Computed values

amorphous InGaZnO4 (cooled at 3 K/ps), Zn atom (bonded to 4 O; 3.89 Å from the defect) at an O vacancy (charge 0; the missing O was bonded to 1 In and 2 Ga; nearest metals Ga at 1.5 Å, Ga at 1.7 Å, In at 2.4 Å, In at 3.2 Å and Ga at 3.6 Å) by HSE06 on r²SCAN geometries (remark: such values missed their lab check; a learned potential made the glass) -> ⁶⁷Zn quadrupole coupling constant (C_Q) 22.6 MHz